Computed values

We ran r2SCAN on the Σ5 (310)[001] symmetric tilt grain boundary in CsCl-type RuAl and found that its shortest aluminum-aluminum distance is 2.65 Å, its d<sub>min</sub>(Al-Ru) is 2.41 Å and its shortest ruthenium-ruthenium distance is 2.57 Å.